formula & symmetry & system & theory & remark & result \\
\hline
orthorhombic V$_3$GeC & Cmcm, no. 63 & single silicon impurity atom & DFT-r2SCAN & it replaces Ge & dissolution enthalpy under solute-saturated conditions 0.15 eV; misfit volume ΔV -2.0 Å³ per solute atom \\
CmPt2 & Fd-3m & (111) surface, ending in half a plane of Pt over Cm & DFT-r2SCAN & - & magnetization integrated over the sphere around each uppermost Cm atom 6.87 μB \\
Ag2CdGeTe4 & I-4 & (103) surface, ending in Te over Ge, Te and Cd and, on the other side, ending in Ag over Te & r2SCAN+rVV10 & - & average surface energy 0.46 J/m²; mean direction-averaged surface stress (tensile positive) 0.4 N/m \\
NaLaNiWO6 & P21/m & (001) surface, ending in half a plane of Na2O2 over WO2 & r2SCAN+U & - & site-projected magnetic moment of the outermost Ni atoms 1.65 μB \\
(010) orthorhombic Y$_4$GeSi$_3$ surface & Pmm2, no. 25 & Y$_2$GeSi-terminated, with Y$_2$Si$_2$ beneath & DFT-r2SCAN & - & electron work function 3.8 eV \\
zircon-type hafnium silicate & - & N incorporated on the O sublattice paired with N incorporated on the O sublattice & PBE0 & the host may rearrange around N_O–N_O(+3) & (2+/3+) thermodynamic transition level above the valence band edge 1.91 eV \\
zinc-blende gallium arsenide & - & Te incorporated on the As sublattice paired with Se incorporated on the As sublattice & DFT-r2SCAN & - & pair binding energy ((Se$_\text{As}$–Te$_\text{As}$)$^{2+}$ from Se$_\text{As}^{+}$ + Te$_\text{As}^{+}$, energy cost of separating the pair) -0.27 eV \\
Y2MgMnO6 & C2/m & (110) surface, ending in half a plane of Mg over O, from the bulk band edges & r2SCAN+U & - & conduction band minimum below the vacuum level 1.8 eV \\
tetragonal silver gallium aluminum telluride (Ag$_2$GaAlTe$_4$) & I-4, no. 82 & Te vacancy & DD-RSH-CAM & - & (0/2+) thermodynamic transition level above the valence band edge 0.49 eV; (0/2+) thermodynamic transition level below the conduction band edge 1.48 eV; (-/0) thermodynamic transition level above the valence band edge 1.01 eV; (-/0) thermodynamic transition level below the conduction band edge 0.96 eV; (2-/-) thermodynamic transition level above the valence band edge 1.32 eV; (2-/-) thermodynamic transition level below the conduction band edge 0.65 eV \\
(100) orthorhombic zinc tantalate surface & Imm2, no. 44 & terminated by 2 O, with ZnTa$_2$O$_2$ beneath, from the bulk band edges & DFT-HSE06 & - & conduction band minimum below the vacuum level 3.6 eV \\
rhombohedral barium strontium vanadium oxide (BaSr$_2$V$_2$O$_8$) & R-3m, no. 166 & (0001)-oriented surface, Sr-terminated, with 3 O beneath & DFT-r2SCAN & - & isotropic part of the surface stress tensor (positive for tension) 0.7 N/m \\
monoclinic barium hafnium oxide (BaHf$_2$O$_5$) & C2/m, no. 12 & N incorporated on the O sublattice, most favourable growth environment for this defect, position 4i, (x, y, z) = (0.24, 0, 0.9) & r2SCAN with HSE06 band edges & further charges may be stable & E$_{form}$ at the VBM (q = -1) 2.87 eV \\
trigonal Sr$_2$Zn$_2$O$_2$SeS & P3m1, no. 156 & N incorporated on the S sublattice & r2SCAN with HSE06 band edges & further charges may be stable & zero-phonon line energy E$_{ZPL}$ for capture of an electron by the defect with charge 0 2.08 eV; d$_{FC}$ (electron capture, initial charge state 0) 0.86 eV; ⟨ħω⟩ (e⁻ capture, initial q = 0) 35 meV; HR factor S, lower limit (e⁻ capture, charge state 0) 24.4; classical ΔE$_b$ for nonradiative electron capture at charge 0 0.44 eV; emission peak energy for radiative electron capture in charge state 0 1.23 eV \\
bixbyite indium(III) oxide & Ia-3, no. 206 & Sn incorporated on the In sublattice paired with Si incorporated on the In sublattice & DFT-r2SCAN & - & pair binding energy ((Si$_\text{In}$–Sn$_\text{In}$)$^{2+}$ from Si$_\text{In}^{+}$ + Sn$_\text{In}^{+}$, energy cost of separating the pair) -0.35 eV \\
(01-1) triclinic As$_2$Te$_3$O$_{11}$ surface & P-1, no. 2 & Te$_3$O$_8$-terminated, with 3 O beneath & r2SCAN+rVV10 & - & surface formation energy 0.2 J/m² \\
SnGe3O8 & Immm & (001) surface, ending in 2 O over SnGe3O4 & DFT-r2SCAN & - & position of filled surface states above the valence band edge 0.42 eV; isotropic part of the surface stress tensor (positive for tension) 1.1 N/m \\